First-principles data

LAK on r2SCAN geometries gives an O atom (bonded to 1 Ga and 3 Zn; 3.06 Å from the defect) at an O vacancy (charge 0; the missing O was bonded to 2 In and 1 Zn; nearest metals Zn at 1.6 Å, In at 1.9 Å, In at 1.9 Å, Ga at 3.3 Å and Zn at 3.6 Å) in melt-quenched amorphous InGaZnO4 (quench rate 3 K/ps) (remark: such values missed their lab check; a learned potential made the glass) a NQCC C_Q for ¹⁷O of -2.58 MHz.